DFT results

compound; system; method; remark; work function shift ΔΦ on coating (vacuum-level step, excluding band bending) [eV]
bare wurtzite ZnO(10-10); ordered monolayer of the alcohol C8H18O (R-OH → RO* + H*, R = octyl, H* on a surface anion), 2.98 molecules per nm², 1 per cell; rev-vdW-DF2; "this kind of calculation missed its lab check; such changes were mostly too negative"; -0.75